Relaxed structures from a DFT study of C on Si's site next to vanadium (V, which isn't a vacancy) on Si's site in SiC (P63mc)

They can include metastable forms and reference structures, such as a clean host or a free molecule. Learned potentials proposed many of the starting structures, and made any amorphous part.

A periodic cell (C201Si198V, charge -1, net moment 2 μB), relaxed in r2SCAN:
400
Lattice="15.3893 0 0 -7.6947 13.3275 0 0 0 20.1545" pbc="T T T"
Si 3.078 0 -0.002
Si 6.155 0 0
Si 9.232 0 0.001
Si 12.312 0 0
Si -1.538 2.665 -0.001
Si 1.539 2.665 -0.001
Si 4.616 2.664 0
Si 7.693 2.664 0
Si 10.772 2.666 0.001
Si -3.078 5.332 0
Si 0 5.331 0
Si 3.077 5.33 0.001
Si 6.154 5.33 0
Si 9.233 5.331 0
Si -4.617 7.998 -0.002
Si -1.539 7.998 0.001
Si 1.538 7.996 0.001
Si 4.616 7.996 0.001
Si 7.695 7.997 -0.001
Si -3.078 10.664 -0.001
Si -0.002 10.663 0.002
Si 3.078 10.662 0
Si 6.156 10.663 0
C -0.001 0 1.887
C 3.078 0 1.889
C 6.155 0.001 1.89
C 9.232 -0.001 1.892
C 12.312 0 1.889
C -1.538 2.665 1.889
C 1.538 2.665 1.889
C 4.617 2.664 1.89
C 7.693 2.665 1.891
C 10.773 2.666 1.889
C -3.078 5.331 1.89
C 0 5.33 1.891
C 3.077 5.329 1.892
C 6.154 5.33 1.889
C 9.233 5.331 1.888
C -4.617 7.997 1.888
C -1.54 7.997 1.891
C 1.538 7.996 1.89
C 4.617 7.996 1.89
C 7.694 7.997 1.89
C -6.156 10.662 1.886
C -3.079 10.663 1.89
C -0.002 10.664 1.893
C 3.078 10.661 1.889
C 6.157 10.662 1.89
Si 0.001 1.776 2.523
Si 3.077 1.778 2.522
Si 6.154 1.774 2.527
Si 9.233 1.777 2.522
Si 12.311 1.777 2.521
Si -1.539 4.442 2.522
Si 1.538 4.44 2.525
Si 4.617 4.44 2.525
Si 7.694 4.443 2.52
Si 10.772 4.442 2.521
Si -3.078 7.109 2.522
Si -0.001 7.108 2.523
Si 3.078 7.107 2.522
Si 6.156 7.107 2.522
Si 9.233 7.108 2.52
Si -4.618 9.775 2.521
Si -1.541 9.775 2.525
Si 1.539 9.774 2.521
Si 4.617 9.773 2.522
Si 7.696 9.774 2.523
Si -6.157 12.438 2.519
Si -3.076 12.44 2.525
Si -0.004 12.441 2.529
Si 3.078 12.439 2.521
Si 6.157 12.44 2.523
C 0 1.776 4.419
C 3.076 1.777 4.414
C 6.154 1.775 4.425
C 9.234 1.777 4.415
C 12.311 1.777 4.416
C -1.54 4.442 4.417
C 1.538 4.438 4.423
C 4.616 4.438 4.421
C 7.694 4.444 4.412
C 10.772 4.442 4.416
C -3.079 7.109 4.416
C -0.001 7.108 4.419
C 3.078 7.106 4.417
C 6.156 7.106 4.418
C 9.233 7.108 4.414
C -4.62 9.774 4.415
C -1.543 9.776 4.421
C 1.54 9.773 4.413
C 4.618 9.772 4.416
C 7.697 9.774 4.42
C -6.159 12.437 4.41
C -3.077 12.441 4.42
C -0.006 12.443 4.427
C 3.08 12.438 4.413
C 6.159 12.44 4.419
Si 0.005 0 5.049
Si 9.235 -0.001 5.042
Si 12.313 -0.001 5.042
Si -1.539 2.665 5.042
Si 7.694 2.668 5.041
Si 10.771 2.665 5.042
Si -3.079 5.332 5.041
Si -0.001 5.33 5.044
Si 3.078 5.328 5.044
Si 6.156 5.327 5.044
Si 9.233 5.331 5.04
Si -4.618 7.998 5.04
Si -1.541 7.999 5.045
Si 1.539 7.996 5.041
Si 4.617 7.995 5.041
Si 7.696 7.996 5.043
Si -6.153 10.666 5.049
Si -3.086 10.666 5.049
Si 0.001 10.662 5.042
Si 3.079 10.661 5.041
Si 6.157 10.662 5.042
Si -4.621 13.326 5.031
Si 6.148 0.004 5.074
Si 1.54 2.658 5.052
Si 4.614 2.659 5.054
C 0.009 0.001 6.942
C 12.317 -0.001 6.929
C -1.538 2.664 6.929
C 1.541 2.652 6.947
C 4.609 2.655 6.942
C 7.695 2.673 6.918
C 10.773 2.666 6.93
C -3.079 5.332 6.929
C 0 5.328 6.933
C 3.077 5.329 6.93
C 6.155 5.324 6.933
C 9.234 5.334 6.926
C -4.619 7.998 6.926
C -1.543 8 6.934
C 1.54 7.994 6.928
C 4.618 7.994 6.929
C 7.697 7.997 6.932
C -6.15 10.671 6.943
C -3.095 10.669 6.934
C 0.007 10.657 6.919
C 3.08 10.66 6.928
C 6.157 10.661 6.93
C -4.63 13.323 6.897
C 1.547 13.324 6.919
C 6.142 0.004 6.985
Si 1.566 0.866 7.593
Si 4.55 0.875 7.614
Si 7.714 0.901 7.574
Si 10.776 0.886 7.563
Si 13.859 0.887 7.562
Si 0.003 3.546 7.563
Si 6.151 3.537 7.564
Si 3.077 3.553 7.572
Si 9.232 3.557 7.563
Si 12.312 3.554 7.561
Si -1.54 6.221 7.562
Si 1.54 6.218 7.562
Si 4.617 6.215 7.561
Si 7.694 6.217 7.561
Si 10.771 6.223 7.56
Si -3.087 8.895 7.564
Si 0.003 8.885 7.564
Si 3.079 8.884 7.56
Si 6.156 8.884 7.56
Si 9.237 8.893 7.562
Si -1.538 11.526 7.572
Si 4.618 11.55 7.56
Si -4.619 11.592 7.589
Si 1.538 11.552 7.56
Si 7.694 11.55 7.567
C 7.809 0.956 9.412
C -1.529 11.415 9.411
C 1.665 0.79 9.523
C 4.297 0.84 9.489
C 10.807 0.887 9.456
C 13.885 0.888 9.455
C 0.014 3.529 9.456
C 6.134 3.512 9.456
C 3.064 3.575 9.462
C 9.245 3.579 9.456
C 12.318 3.556 9.455
C -1.539 6.221 9.456
C 1.54 6.217 9.455
C 4.617 6.216 9.456
C 7.692 6.219 9.456
C 10.774 6.229 9.455
C -3.107 8.903 9.456
C 0.015 8.865 9.456
C 3.082 8.882 9.455
C 6.156 8.884 9.455
C 9.245 8.915 9.456
C 1.544 11.549 9.453
C 4.621 11.549 9.455
C 7.686 11.547 9.459
C -4.629 11.751 9.516
V 6.097 0.009 9.993
C 3.035 0.022 10.069
Si 9.244 0.009 10.073
Si 12.334 0 10.078
Si 1.567 2.631 10.083
Si 4.56 2.616 10.083
Si -1.532 2.662 10.077
Si 7.71 2.662 10.074
Si 10.775 2.667 10.075
Si -3.078 5.334 10.076
Si 0.006 5.322 10.076
Si 3.074 5.334 10.081
Si 6.148 5.309 10.076
Si 9.239 5.339 10.078
Si -4.62 8.005 10.078
Si -1.545 8.012 10.074
Si 1.542 7.989 10.078
Si 4.619 7.993 10.077
Si 7.699 8.006 10.076
Si 0.002 10.649 10.075
Si -6.142 10.713 10.082
Si -3.091 10.709 10.08
Si 3.078 10.663 10.076
Si 6.155 10.66 10.079
Si -7.66 13.315 10.086
C 3.065 0.006 11.761
C 6.161 0.006 12.039
C 9.24 0 11.968
C 12.317 -0.001 11.968
C -1.539 2.666 11.966
C 1.536 2.668 11.966
C 4.614 2.669 11.969
C 7.698 2.67 11.968
C 10.774 2.667 11.967
C -3.078 5.334 11.967
C 0 5.331 11.965
C 3.078 5.334 11.969
C 6.155 5.328 11.966
C 9.234 5.336 11.969
C -4.619 8 11.968
C -1.541 8.002 11.965
C 1.541 7.996 11.969
C 4.618 7.995 11.967
C 7.696 7.998 11.966
C -3.08 10.665 11.965
C 0.004 10.662 11.968
C 3.079 10.661 11.967
C 6.155 10.661 11.968
C 9.231 10.663 11.965
C 7.689 13.326 11.968
Si 3.079 1.758 12.543
Si -6.14 12.452 12.544
Si -3.085 12.462 12.536
Si 0 1.776 12.591
Si 6.157 1.769 12.592
Si 9.231 1.775 12.593
Si 12.311 1.777 12.594
Si -1.539 4.443 12.594
Si 1.54 4.442 12.593
Si 4.615 4.438 12.594
Si 7.696 4.439 12.595
Si 10.772 4.443 12.595
Si -3.078 7.112 12.594
Si -0.001 7.111 12.592
Si 3.078 7.108 12.598
Si 6.157 7.105 12.593
Si 9.235 7.11 12.597
Si -4.615 9.78 12.59
Si -1.539 9.784 12.59
Si 1.537 9.776 12.596
Si 4.616 9.773 12.596
Si 7.695 9.776 12.594
Si -0.009 12.447 12.592
Si 3.077 12.441 12.594
Si 6.157 12.437 12.597
C -0.002 1.778 14.487
C 3.077 1.762 14.461
C 6.157 1.79 14.498
C 9.233 1.777 14.494
C 12.311 1.777 14.492
C -1.539 4.444 14.491
C 1.539 4.442 14.49
C 4.615 4.444 14.492
C 7.696 4.445 14.494
C 10.773 4.443 14.493
C -3.078 7.11 14.492
C -0.001 7.109 14.491
C 3.078 7.108 14.495
C 6.156 7.108 14.491
C 9.233 7.109 14.494
C -4.618 9.772 14.487
C -1.54 9.778 14.49
C 1.54 9.773 14.494
C 4.617 9.773 14.494
C 7.695 9.775 14.49
C -6.145 12.447 14.46
C -3.101 12.445 14.466
C 0.008 12.435 14.5
C 3.081 12.439 14.493
C 6.157 12.438 14.493
Si 0.006 0 15.1
Si 3.078 -0.001 15.104
Si 6.15 0.002 15.089
Si 12.312 0 15.114
Si -1.539 2.666 15.112
Si 1.543 2.66 15.099
Si 4.615 2.661 15.102
Si 7.693 2.667 15.115
Si 10.771 2.665 15.114
Si -3.078 5.333 15.113
Si 0 5.332 15.112
Si 3.078 5.33 15.113
Si 6.155 5.33 15.113
Si 9.233 5.332 15.114
Si -4.617 7.999 15.112
Si -1.54 8.002 15.112
Si 1.539 7.998 15.114
Si 4.617 7.996 15.114
Si 7.695 7.998 15.113
Si -6.152 10.669 15.099
Si -3.083 10.671 15.099
Si 0.001 10.665 15.114
Si 3.078 10.663 15.114
Si 6.156 10.662 15.114
Si 1.538 13.326 15.115
C 0.003 -0.001 16.996
C 3.076 0.001 16.999
C 6.152 -0.001 16.993
C 9.235 0.001 17.007
C 12.312 0 17.005
C -1.538 2.666 17.003
C 1.541 2.664 16.996
C 4.612 2.665 16.998
C 7.695 2.667 17.007
C 10.773 2.666 17.006
C -3.078 5.332 17.005
C 0 5.332 17.004
C 3.077 5.331 17.005
C 6.155 5.331 17.005
C 9.234 5.332 17.006
C -4.617 7.998 17.003
C -1.539 7.998 17.004
C 1.538 7.996 17.006
C 4.617 7.996 17.006
C 7.694 7.997 17.004
C -6.156 10.666 16.995
C -3.079 10.666 16.997
C 0 10.661 17.007
C 3.078 10.662 17.006
C 6.156 10.662 17.004
Si 1.54 0.889 17.63
Si 4.616 0.888 17.628
Si 7.691 0.887 17.63
Si 10.772 0.889 17.636
Si 13.852 0.888 17.63
Si 0.002 3.553 17.63
Si 3.077 3.553 17.632
Si 6.153 3.552 17.631
Si 9.233 3.554 17.636
Si 12.312 3.554 17.634
Si -1.539 6.221 17.634
Si 1.539 6.22 17.635
Si 4.616 6.219 17.635
Si 7.694 6.22 17.634
Si 10.772 6.221 17.634
Si -3.078 8.889 17.631
Si -0.001 8.886 17.636
Si 3.077 8.885 17.635
Si 6.155 8.886 17.635
Si 9.234 8.888 17.63
Si -4.616 11.553 17.629
Si -1.54 11.553 17.629
Si 1.538 11.551 17.635
Si 4.617 11.551 17.635
Si 7.696 11.552 17.63
C 1.539 0.889 19.528
C 4.616 0.888 19.528
C 7.693 0.888 19.529
C 10.772 0.889 19.533
C 13.851 0.889 19.528
C 0.001 3.554 19.528
C 3.077 3.553 19.53
C 6.154 3.554 19.529
C 9.233 3.554 19.533
C 12.312 3.554 19.531
C -1.539 6.22 19.531
C 1.539 6.219 19.532
C 4.616 6.219 19.532
C 7.694 6.22 19.531
C 10.773 6.22 19.531
C -3.078 8.887 19.529
C 0 8.885 19.533
C 3.078 8.885 19.532
C 6.155 8.885 19.531
C 9.233 8.886 19.528
C -4.617 11.551 19.527
C -1.54 11.551 19.529
C 1.538 11.55 19.533
C 4.617 11.551 19.531
C 7.695 11.551 19.528
Si 0 0.001 20.152
Si -6.156 10.663 20.152
